DFT results

## trigonal CsNaSeF6 (P312, No. 149), -2% biaxial strain in the (0001) plane
DD-r2SCANH results
calculated minimum direct band gap: 8.678 eV